When orthorhombic Sc2Pd2Al (space group Immm) is calculated with r2SCAN meta-GGA (remark: metallic, and in good metals electrons carry most of the heat), the bulk modulus divided by modulus of rigidity is 3.66, the longitudinal acoustic velocity is 5.15 km s⁻¹, the speed of sound (transverse waves) is 2.30 km s⁻¹, the Debye velocity is 2.60 km s⁻¹, the characteristic Debye temperature Θ is 294 K and the lower limit of lattice thermal conductivity is 0.78 W m-1 K-1.

When rhombohedral Mg2Ni3Sn (space group R-3m) is calculated with r2SCAN meta-GGA (remark: metallic, and in good metals electrons carry most of the heat), the bulk modulus divided by modulus of rigidity is 1.96, the longitudinal acoustic velocity is 5.56 km s⁻¹, the speed of sound (transverse waves) is 3.06 km s⁻¹, the Debye velocity is 3.41 km s⁻¹, the characteristic Debye temperature Θ is 412 K and the lower limit of lattice thermal conductivity is 1.1 W m-1 K-1.

When LaPd2Al4Si (space group P4/nmm) is calculated with r2SCAN meta-GGA (remark: metallic, and in good metals electrons carry most of the heat), the bulk modulus divided by modulus of rigidity is 2.02, the longitudinal acoustic velocity is 5.77 km s⁻¹, the speed of sound (transverse waves) is 3.15 km s⁻¹, the Debye velocity is 3.52 km s⁻¹, the characteristic Debye temperature Θ is 396 K and the lower limit of lattice thermal conductivity is 0.96 W m-1 K-1.

When monoclinic Ca3Ni4Zn2 (space group C2/m) is calculated with r2SCAN meta-GGA (remark: metallic, and in good metals electrons carry most of the heat), the bulk modulus divided by modulus of rigidity is 2.29, the longitudinal acoustic velocity is 4.79 km s⁻¹, the speed of sound (transverse waves) is 2.52 km s⁻¹, the Debye velocity is 2.81 km s⁻¹, the characteristic Debye temperature Θ is 318 K and the lower limit of lattice thermal conductivity is 0.79 W m-1 K-1.

We ran r2SCAN+U on BaPrMn2O6 (space group P4/mmm) (remark: metallic, and in good metals electrons carry most of the heat) and found that its bulk modulus divided by modulus of rigidity is 1.66, its longitudinal acoustic velocity is 6.86 km s⁻¹, its speed of sound (transverse waves) is 3.96 km s⁻¹, its Debye velocity is 4.40 km s⁻¹, its characteristic Debye temperature Θ is 574 K and its lower limit of lattice thermal conductivity is 1.6 W m-1 K-1.

We ran r2SCAN meta-GGA on tetragonal Zr2Co2Au (space group P4/mbm) (remark: metallic, and in good metals electrons carry most of the heat) and found that its bulk modulus divided by modulus of rigidity is 2.21, its longitudinal acoustic velocity is 4.84 km s⁻¹, its speed of sound (transverse waves) is 2.57 km s⁻¹, its Debye velocity is 2.87 km s⁻¹, its characteristic Debye temperature Θ is 336 K and its lower limit of lattice thermal conductivity is 0.86 W m-1 K-1.

When monoclinic La4IrIn2 (space group C2/m) is calculated with r2SCAN meta-GGA (remark: metallic, and in good metals electrons carry most of the heat), the bulk modulus divided by modulus of rigidity is 3.11, the longitudinal acoustic velocity is 3.00 km s⁻¹, the speed of sound (transverse waves) is 1.42 km s⁻¹, the Debye velocity is 1.60 km s⁻¹, the characteristic Debye temperature Θ is 151 K and the lower limit of lattice thermal conductivity is 0.32 W m-1 K-1.

When monoclinic SmZrF7 (space group P2_1) is calculated with r2SCAN meta-GGA, the bulk modulus divided by modulus of rigidity is 1.75, the longitudinal acoustic velocity is 4.62 km s⁻¹, the speed of sound (transverse waves) is 2.63 km s⁻¹, the Debye velocity is 2.92 km s⁻¹, the characteristic Debye temperature Θ is 344 K and the lower limit of lattice thermal conductivity is 0.86 W m-1 K-1.